First-principles data

the reaction Ti(CH3)Cl3* → Ti(CH2)Cl3* + H* on Al-terminated γ-TiAl(110) precovered with 8.8 H per nm², 1.37 nm² cell / RPBE//rev-vdW-DF2 / activation barrier relative to the adsorbed reactant: 1.32 eV / Ea,app (from the gas-phase reactant): -0.04 eV / ΔΔE_TS (covered − clean, each vs. gas phase): -0.37 eV
elementary step CCHCHCHCO* + * → CCHCHCHC* + O* on Ir(100) / r2SCAN+rVV10//rev-vdW-DF2 (remark: the same calculation in rev-vdW-DF2 missed its lab check) / activation barrier relative to the adsorbed reactant: 0.67 eV
the reaction SiH3Cl* → SiH3* + Cl* on Si-terminated NbSi2(10-12) precovered with 5.2 I per nm², 1.53 nm² cell / optB88-vdW//rev-vdW-DF2 (remark: the same calculation in rev-vdW-DF2 missed its lab check on clean surfaces' barriers; the saddle has no imaginary mode on a rigid slab; the surface itself rearranges; the layer rearranges into a higher form than its reference, and a lower one may exist) / activation barrier relative to the adsorbed reactant: 0.50 eV / Ea,app (from the gas-phase reactant): -0.06 eV
reaction Cu(hfac)(cod)* → Cu(cod)* + hfac* on Al-terminated θ-CuAl2(001) precovered with 1.6 hfac per nm², 1.83 nm² cell, cod: 1,5-cyclooctadiene, hfac: hexafluoroacetylacetonate / rev-vdW-DF2 (remark: this method missed its lab check on clean surfaces' barriers; the surface itself rearranges; the layer rearranges into a higher form than its reference, and a lower one may exist; an adsorbed state may be short-lived; it may split as it lands; the barrier may be far too high, as the path may not begin at the reactant's lowest pose) / activation barrier relative to the adsorbed reactant: 1.05 eV
reaction Ru(dmbd)(CO)3* → Ru(CH3C(CH)C(CH2)CH3)(CO)3* + H* on Ru(10-15) precovered with 11.8 H per nm², 1.69 nm² cell, dmbd: 2,3-dimethylbutadiene / optB88-vdW//rev-vdW-DF2 (remark: the same calculation in rev-vdW-DF2 missed its lab check on clean surfaces' barriers; an adsorbed state may be short-lived; it may split as it lands) / activation barrier relative to the adsorbed reactant: 0.96 eV
CH3OH* → CH3* + OH* on Rh(100) / r2SCAN+rVV10//rev-vdW-DF2 (remark: the same calculation in rev-vdW-DF2 missed its lab check) / activation barrier relative to the adsorbed reactant: 1.41 eV / Ea,app (from the gas-phase reactant): 0.58 eV
the reaction SiHCl3* → SiCl3* + H* on Si-terminated tetragonal MoSi2(112) precovered with 19.4 Mo per nm², 1.24 nm² cell / r2SCAN+rVV10//rev-vdW-DF2 (remark: the same calculation in rev-vdW-DF2 missed its lab check on clean surfaces' barriers; an adsorbed state may be short-lived; it may split as it lands; the path may rise further; only an estimate, as no saddle converged; further bonds break past the saddle) / activation barrier relative to the adsorbed reactant: 0.23 eV
the reaction Ru(EtCp)2* → Ru(EtCp)* + (EtCp)* on Al-terminated RuAl(100) precovered with 14.9 Al per nm², 1.61 nm² cell / r2SCAN+rVV10//rev-vdW-DF2 (remark: the same calculation in rev-vdW-DF2 missed its lab check on clean surfaces' barriers; the barrier may be too high, as the path starts above the reactants' lowest state; the layer is metastable; the path may rise further; only an estimate, as no saddle converged) / activation barrier relative to the adsorbed reactant: 2.61 eV / Ea,app (from the gas-phase reactant): 1.66 eV
CH3* → CH2* + H* step on Al-terminated D0₂₃-ZrAl3(110) / r2SCAN+rVV10//rev-vdW-DF2 (remark: the same calculation in rev-vdW-DF2 missed its lab check) / activation barrier relative to the adsorbed reactant: 1.28 eV
surface reaction SiH2Cl2* → SiHCl2* + H* over CoSi(100) (Co/Si termination) at an iPr-dad coverage of 0.6 per nm², 1.56 nm² cell, iPr-dad: 1,4-diisopropyl-1,4-diazabutadiene / optB88-vdW//rev-vdW-DF2 (remark: the same calculation in rev-vdW-DF2 missed its lab check on clean surfaces' barriers; an adsorbed state may be short-lived) / activation barrier relative to the adsorbed reactant: 0.33 eV
dissociation of adsorbed Ti(CH3)Cl3 into adsorbed TiCl3 and CH3 on the Si-terminated (111) surface of C54 TiSi2 carrying 17.6 Ti atoms per nm², slab cell with a surface area of 1.36 nm² / RPBE//rev-vdW-DF2 (remark: the program warned about an electronic state; it may split as it lands) / activation barrier relative to the adsorbed reactant: 0.70 eV
SiH3CH3* → SiH2CH3* + H* over Si-terminated CoSi2(111) in the presence of 0.7 iPr-DAD per nm², 1.49 nm² cell, iPr-dad: 1,4-diisopropyl-1,4-diazabutadiene / rev-vdW-DF2 (remark: this method missed its lab check on clean surfaces' barriers; DFT didn't follow the whole path; an earlier saddle may be higher) / activation barrier relative to the adsorbed reactant: 0.04 eV / Ea,rev (from separately adsorbed products): 0.96 eV
reaction Ti(N(CH3)2)2Cl2* → Ti(CH3NCH2)(N(CH3)2)Cl2* + H* on Al-terminated Al3Ti(110) precovered with 2.9 CH3CH(CH2)CH3 per nm², slab cell with a surface area of 1.4 nm² / r2SCAN+rVV10//rev-vdW-DF2 (remark: the same calculation in rev-vdW-DF2 missed its lab check on clean surfaces' barriers; the layer rearranges into a higher form than its reference, and a lower one may exist; the search may have missed a lower arrangement of the layer) / activation barrier relative to the adsorbed reactant: 1.63 eV / Ea,app (from the gas-phase reactant): 0.29 eV / ΔΔE_TS (covered − clean, each vs. gas phase): 0.92 eV
CH3NH2* → CH3* + NH2* on Pt(111) / r2SCAN+rVV10//rev-vdW-DF2 (remark: the same calculation in rev-vdW-DF2 missed its lab check) / activation barrier relative to the adsorbed reactant: 2.34 eV / Ea,app (from the gas-phase reactant): 0.70 eV
reaction SiH3Cl* → SiH2Cl* + H* on Ni/Si-terminated NiSi(111) with 1.9 dmap (1-dimethylamino-2-propoxide) per nm² preadsorbed, 1.54 nm² cell, dmap: 1-dimethylamino-2-propoxide / rev-vdW-DF2 (remark: this method missed its lab check on clean surfaces' barriers; the layer has a lower arrangement that the search missed) / activation barrier relative to the adsorbed reactant: 0.15 eV / Ea,app (from the gas-phase reactant): -0.52 eV
the reaction AlH(CH3)Cl* → AlHCl* + CH3* on Al/Cu-terminated η2-CuAl(001) (axes b < c < a) / optB88-vdW//rev-vdW-DF2 (remark: the same calculation in rev-vdW-DF2 missed its lab check) / activation barrier relative to the adsorbed reactant: 0.69 eV / Ea,app (from the gas-phase reactant): -1.41 eV